{"compound": "Ge1 Pd3 Si2 Y3", "space_group": "P-62m", "method": "MS-B86bl", "remark": "doubtful: it includes the strain energy of another functional's geometry", "E_f [eV per atom]": -1.0}
{"compound": "La2Pd4BiSb3 (lanthanum palladium bismuth antimonide)", "space_group": "P-4m2", "system": "neutral Pd antisite on the Sb site (PdSb) (5-fold site), 30-site supercell", "method": "DFT (PBEsol)", "density of electronic states g(E) within roughly 0.4 eV on either side of the Fermi level [states/eV per atom]": 0.493}
{"compound": "Rh-Cu compound Rh3Cu", "space_group": "R-3m", "system": "(11-20) slab, 8.0 Å slab", "method": "DFT (PBEsol)", "E_vac − EF [eV]": 4.5}
{"compound": "Ag4 I4 S1 Te11", "space_group": "P1", "system": "dopants far apart", "method": "AM05", "remark": "doubtful: it includes the strain energy of another functional's geometry", "energy of the pair relative to the two isolated defects [eV]": -0.047}
{"compound": "Sc-Nb-Ru-Rh compound ScNbRuRh", "space_group": "F-43m", "system": "(110) slab, 11.2 Å slab", "method": "hybrid DFT (HSE06)", "remark": "doubtful: it includes the strain energy of another functional's geometry", "E_surf [J/m2]": 1.7}
{"compound": "Cd1 Ge1 K2 Se4 (001)", "space_group": "I-42m", "system": "16.9 Å slab", "method": "hybrid DFT (HSE06)", "calculated band-gap energy [eV]": 0.6}
{"compound": "Ge1 Se1 Te1", "space_group": "C2", "system": "neutral vacancy on the Se sublattice (VSe), 36-atom supercell, referenced to the pure elements", "method": "optPBE-vdW", "remark": "doubtful: it includes the strain energy of another functional's geometry", "defect formation energy [eV]": 0.9}
{"compound": "Hg2Zn3S5 (mercury zinc sulfide)", "space_group": "Imm2", "system": "(010) slab, 9.9 Å slab", "method": "DFT (PBEsol)", "electron affinity [eV]": 4.3}
{"compound": "Nb4InSiC2", "space_group": "P-6m2", "system": "neutral Nb interstitial, 32-atom cell", "method": "SG4", "density of electronic states g(E) within roughly 0.4 eV on either side of the Fermi level [states/eV per atom]": 0.423}
{"compound": "BaMg11Zn", "space_group": "P-1", "method": "r²SCAN+rVV10", "density of electronic states g(E) within roughly 0.4 eV on either side of the Fermi level [states/eV per atom]": 0.427}
{"compound": "W-Ru-Ir compound W3RuIr2", "space_group": "P4/mmm", "system": "(101) slab, 8.0 Å slab", "method": "r²SCAN+SOC", "E_surf [J/m2]": 3.4}
{"compound": "palladium monotelluride", "space_group": "R-3m", "system": "Se dopant on a Te site (SeTe), 1 out of 14", "method": "rVV10", "substitution energy E_sub [eV]": 0.1}
{"compound": "cubic NaO3Cl", "method": "hybrid DFT (HSE06)", "calculated widest gap in the density of states around EF [eV]": 7.518, "calculated gap between the highest occupied and lowest unoccupied levels [eV]": 7.518}
{"compound": "Zr3AlC (zirconium aluminum carbide)", "space_group": "Cmcm", "system": "neutral C self-interstitial (C_i), 30-site supercell", "method": "r²SCAN+SOC", "density of electronic states g(E) within roughly 0.4 eV on either side of the Fermi level [states/eV per atom]": 0.578}
{"compound": "A15 V3Al", "system": "Nb dopant on an Al site (Nb_Al), 1 out of 8", "method": "DFT (r2SCAN)", "a-axis lattice constant [Å]": 4.793, "average nearest-neighbor distance at the 12-coordinate dopant site [Å]": 2.717, "per-atom volume change ΔV/V0 [%]": 0.684}
{"compound": "S4 Se2 Sn1 W2", "space_group": "Cm", "system": "freestanding sheet, 1L", "method": "DFT (LDA)", "remark": "doubtful", "VBM depth below vacuum [eV]": 5.7}
{"compound": "Ta-Mo compound Ta7Mo", "space_group": "P2/m", "system": "neutral Mo antisite on the Ta site (MoTa) (site 2 of 4), 32-atom host supercell, Ta-rich regime", "method": "rev-vdW-DF2", "remark": "doubtful: it includes the strain energy of another functional's geometry", "defect formation energy [eV]": 0.0}
{"compound": "Cu-Zn compound Cu6Zn", "space_group": "R-3", "method": "DFT (LDA)", "density of electronic states g(E) within roughly 0.2 eV on either side of the Fermi level [states/eV per atom]": 0.269}
{"compound": "IrCoGa2", "space_group": "P4/mmm", "system": "(110) surface, 4.2 Å film", "method": "DFT (r2SCAN)", "nearest-neighbor distance averaged over all atoms [Å]": 2.533, "height difference between the highest and lowest nuclei in the film [Å]": 2.405, "shortest interatomic contact [Å]": 2.528}
{"compound": "SrZnO2", "space_group": "R-3m", "system": "N substituting for O, 1 in 14", "method": "DFT (PBEsol)", "total spin moment per cell [μ_B]": 1}
{"compound": "NaGaBr4", "space_group": "Pnma", "system": "S substituting for Br (site 1 of 3), 1 in 16", "method": "B3LYP", "calculated widest gap in the density of states around EF [eV]": 2.302, "calculated gap between the highest occupied and lowest unoccupied levels [eV]": 2.290, "total spin moment per cell [μ_B]": 1, "maximum local spin moment [μ_B]": 0.541}
{"compound": "Ag3 Al4 Co4 Cu1 Ni4", "space_group": "Immm", "method": "HSE03", "remark": "doubtful: it relaxed to a cell whose proportions differ from the given one's by over 8%", "calculated band-gap energy [eV]": 0.0}
{"compound": "As1 Ga3 In1 P3 (11-20)", "space_group": "R3m", "system": "4.0 Å slab", "method": "HISS", "calculated minimum vertical band gap [eV]": 2.842}
{"compound": "Rb4BeP2 (rubidium beryllium phosphide)", "space_group": "R-3m", "method": "DFT (r2SCAN)", "volume [Å3/atom]": 36}
{"compound": "Ca2Pt3PdZn4", "space_group": "C222", "system": "Al substituting for Zn (site 2 of 3), 1 in 12", "method": "N12", "remark": "doubtful: it includes the strain energy of another functional's geometry", "substitution energy E_sub [eV]": -0.8}
{"compound": "LaCoBN", "space_group": "P4/nmm", "system": "C substituting for B, 1 in 8", "method": "DFT (r2SCAN)", "a-axis lattice constant [Å]": 3.713, "unit cell dimension c [Å]": 7.356, "mean distance between the dopant and the closest atom [Å]": 1.423, "per-atom volume change ΔV/V0 [%]": -0.679}
{"compound": "Ag2CdGeSeTe3", "space_group": "Cm", "system": "(010) surface, 4.4 Å film", "method": "DFT (r2SCAN)", "VBM depth below vacuum [eV]": 5.4}
{"compound": "Al1 Br1 I2", "space_group": "Cm", "system": "neutral vacancy on the Br sublattice (VBr), 36-site supercell", "method": "r²SCAN+D3(BJ)-ATM", "total spin moment per cell [μ_B]": 1, "maximum local spin moment [μ_B]": 0.325}
{"compound": "MgLu2TiO6 (magnesium lutetium titanium oxide)", "space_group": "R-3", "system": "(11-20) slab, 5.4 Å slab", "method": "HISS", "electron affinity [eV]": 2.0}
{"compound": "SrNi2Ge (strontium nickel germanide)", "space_group": "P6_3/mmc", "system": "Ag dopant on a Ni site (AgNi), 1 out of 16", "method": "DFT (r2SCAN)", "substitution energy E_sub [eV]": 0.7}
{"compound": "Rb2ThPbS4 (rubidium thorium lead sulfide)", "space_group": "P2/m", "system": "neutral Pb antisite on the Th site (PbTh), 32-site supercell", "method": "GAM", "remark": "doubtful: the moment doesn't fit the electron count, so bands are partly filled on this k-mesh", "calculated widest gap in the density of states around EF [eV]": 2.225, "calculated gap between the highest occupied and lowest unoccupied levels [eV]": 0.000}
{"compound": "W6Si3CN2", "space_group": "P2", "method": "DFT (r2SCAN)", "bulk elastic modulus [GPa]": 270}